ordered In0.75Al0.25Sb (P-43m, cubic), H interstitial (H_i), optimal growth conditions for forming the defect by r2SCAN+rVV10 with HSE06 band edges -> formation energy at the VBM for charge state +1 1.45 eV, formation energy at the VBM for charge state -1 2.27 eV